Hf2C (Fd-3m), dilute Cr solute by r2SCAN meta-GGA (remark: it replaces Hf) → enthalpy of solution at saturation 2.00 eV, volume change ΔV -5.4 Å³ per solute atom, impurity magnetic moment 2.3 μ_B